## SiO2-covered 4H-SiC(11-20), Si atom (bonded to 3 O at 1.61 to 1.65 Å and 1 C at 1.82 Å; 1.3 Å from the defect's centre; 0.4 Å into the amorphous SiO2 from the interface) at a Si vacancy (charge -2; 0.7 Å into the 4H-SiC from the interface) in a stack
PBEsol ΔSCF on HSE06 geometries results
remark: atoms' shifts narrowly missed their lab check; one small model of the interface; atoms move off their sites; not converged with the cell's size; the frozen core made Si's shifts 12% too large in test molecules; includes this model's interface dipole
Si 2p XPS chemical shift from the mean binding energy in the defect-free 4H-SiC interior: 0.42 eV
initial-state contribution to the Si 2p core-level shift relative to the mean line position inside defect-free 4H-SiC: -0.42 eV
final-state shift ΔE_final(Si 2p) vs. the mean line inside defect-free 4H-SiC: 0.84 eV

## Si3N4/Al0.25Ga0.75N (polar faces), Si atom (bonded to 4 N at 1.68 to 1.88 Å; 2.4 Å from the defect's centre; 4.4 Å into the amorphous Si3N4 from the interface at the N face (000-1) of Al0.25Ga0.75N) at an N vacancy (charge +3; 5.3 Å into the amorphous Si3N4 from the interface at the N face (000-1) of Al0.25Ga0.75N) in a stack
r2SCAN ΔSCF on HSE06 geometries results
remark: atoms' shifts narrowly missed their lab check; one small model of the interface; includes a wider rearrangement of the stack; atoms move off their sites; the frozen core made Si's shifts 12% too large in test molecules
ΔBE (Si 2p, same atom, with defect minus without): 1.12 eV

## monoclinic HfO2(001) film on an amorphous SiO2 substrate, Si atom (bonded to 4 O at 1.58 to 1.70 Å; 1.8 Å from the defect's centre; 1.1 Å into the amorphous SiO2 from the interface) at an O vacancy (charge +2; 0.6 Å into the amorphous SiO2 from the interface) in a stack
r2SCAN ΔSCF on HSE06 geometries results
remark: atoms' shifts narrowly missed their lab check; one small model of the interface; atoms move off their sites; the frozen core made Si's shifts 12% too large in test molecules
EB − ⟨EB⟩ for Si 2p (average taken inside the amorphous SiO2 without the defect): 0.81 eV

## SiO2/Si(001) (biaxial strain: 1.5%, compressive), Si atom (bonded to 3 O at 1.61 to 1.64 Å and 1 Si at 2.39 Å; 1.2 Å from the defect's centre; 3.3 Å into the amorphous SiO2 from the interface) at an O vacancy (charge 0; 2.7 Å into the amorphous SiO2 from the interface) in a stack
PBEsol ΔSCF on HSE06 geometries results
remark: atoms' shifts narrowly missed their lab check; one small model of the interface; the frozen core made Si's shifts 12% too large in test molecules; includes this model's interface dipole
Si 2p XPS chemical shift from the mean binding energy inside the defect-free silicon: 2.91 eV
Si 2p core-level shift in the initial-state approximation, relative to the average for atoms inside the silicon in the absence of the defect: 1.19 eV
Si 2p XPS shift, screening part (ref. average peak position inside defect-free silicon): 1.72 eV

## 4H-CSi (No. 186), beryllium at the silicon position adjacent to sulfur at the carbon position, 4H polytype, charge 0, on the C site with 4 Si at 1.89 Å and the Si site with 4 C at 1.89 to 1.90 Å, atom: Si with 3 C at 1.84 Å and 1 S at 2.17 Å, 2.2 Å from the defect
PBEsol ΔSCF on r2SCAN geometries results
remark: such values missed their lab check; the frozen core may make Si's shifts 10 to 20% too large
Si 2p core-level shift relative to the same site in the perfect crystal: 0.54 eV
Si 2p core-level binding energy shift relative to the average over Si sites in the perfect crystal: 0.51 eV